Calculated properties

1. tetragonal La₂Au₄CuGa₃ in P-4m2, no. 115: HSE bulk modulus 97 GPa
2. trigonal In₂Al₄P₅As in P3m1, no. 156: PET-OMat-S (machine-learned potential) bulk modulus 71 GPa
3. orthorhombic Fe₄Pd₃Pt₂ in Imm2, no. 44: EAM (force field) bulk modulus 193 GPa
4. monoclinic Na₁₀CuAgAs₄ in P2/m, no. 10: GGA-PBEsol bulk modulus 28 GPa